Formula  Symmetry  Case  Theory  E_surf [J/m2]
Sc4InN5  Immm  (010) surface, 4.5 Å film  SevenNet-l3i5 (machine-learned potential)  0.91